First-principles data

rVV10 predicts that TiCr2S6 (space group C2/m, No. 12) (under uniaxial strain of +1.5% in the [010] direction) has a mean density of states in a window of roughly ±0.2 eV centred on EF of 0.475 states/eV per atom, a spin polarization P close to the Fermi level of 66.33 %, a highest spin magnetic moment among all atomic sites of 2.280 μB, an E_strain of 1.332 meV/atom and a uniaxial stress σ (positive in tension) of 1.635 GPa.
PBEsol gives Sc5Co4Pd (space group P4/mmm, No. 123) (-2% (001) biaxial strain) a mean density of states in a window of roughly ±0.2 eV centred on EF of 0.415 states/eV per atom and a mean in-plane stress (negative in compression) of -4.610 GPa.
vdW-DF2 predicts that HgTe (space group P63/mmc, No. 194) (external pressure of 0.5 GPa) has a mean density of states in a window of roughly ±0.2 eV centred on EF of 0.698 states/eV per atom.
r²SCAN predicts that Sc2Ir3Sn2 (space group R3m, No. 160) has a mean density of states in a window of roughly ±0.2 eV centred on EF of 0.339 states/eV per atom.